First-principles data

1. In5GaAs2P4 (C2): PBEsol harmonic mean of the directional hole effective masses 0.078 m0